Calculated properties

compound, symmetry, system, functional, remark, result
KIrO3, "Pm-3m, #221", -, r2SCAN, -, B0 180 GPa
MnCu2Ag, "Fm-3m, #225", -, r2SCAN, -, modulus of elasticity in shear 33 GPa; modulus of elasticity 91 GPa
TiNiP, "Pnma, #62", -, r2SCAN, -, magnetic moment 0.00 μ_B/atom
SrZnAsF, "P4/nmm, #129", wavelength: 700, HSE06 with independent particles, -, independent-particle optical dielectric constant from the HSE06 band structure 6.89
DyNiGe, "Pnma, #62", -, r2SCAN, -, D_calc 9.31 g/cm^3; energy relative to the most stable decomposition products -38 meV atom⁻¹; density of states at the Fermi energy 0.55 per eV per atom
V4Mn3Os, Pmmm, -, OFR2, -, magnetic moment 0.00 μ_B/atom
K2Mg2Si2O7, "P-31m, #162", -, r2SCAN, -, D_calc 3.34 g/cm^3; energy relative to the most stable decomposition products 12 meV atom⁻¹; cohesive energy per atom 5.45 eV per atom
Ba4Ir2O9, "P321, #150", -, r2SCAN, -, D_calc 7.15 g/cm^3; energy relative to the most stable decomposition products 0 meV atom⁻¹; cohesive energy per atom 5.30 eV per atom
CaGeN2, I-42d, -, r2SCAN, -, average volume per atom 13.1 Å³ per atom
Fe6Zn, "R-3m, #166", "double counting: fixed, bands: pbesol, kelvin: 600", "PBEsol+DMFT at 600 K with a fixed double counting, paramagnetic", -, paramagnetic DMFT band gap 0.0 eV; largest persistent on-site moment along one axis in the paramagnetic DMFT solution 2.10 μ_B; largest unscreened (instantaneous) local moment along one axis within DMFT 2.50 μ_B
(110) CaBe2Ge2-type BaPt2As2 surface, -, -, r2SCAN, -, workfunction 3.43 eV
(331) half-Heusler LiAlSi surface, -, -, r2SCAN, may be polar, surface energy γ 0.96 J m-2